According to r2SCAN shifted to the HSE06 gap, GdZrF7 (P21) has a refractive index at 589 nm (at 6° from a) of 1.48, a refractive index at 589 nm (along b) of 1.48 and a refractive index at 589 nm (nearly perpendicular to the ab plane) of 1.49.
At the r²SCAN level, ScZrFeCo (F-43m) shows an electrons per atom (filled shells, Sc 3d) of 1.9, a band centre from the Fermi level (filled shells, Sc 3d) of -1.87 eV, an electrons per atom (filled shells, Zr 4d) of 3.3, a band centre from the Fermi level (filled shells, Zr 4d) of -2.09 eV, an electrons per atom (filled shells, Fe 3d) of 7.0 and a band centre from the Fermi level (filled shells, Fe 3d) of -1.41 eV.
According to r2SCAN+rVV10, cubic rubidium hexaiodostannate(IV) has a calculated least direct gap with spin-orbit coupling of 0.11 eV.
According to r²SCAN, SnTa (P213, No. 198) has a states at the Fermi level of 0.34 per eV per atom.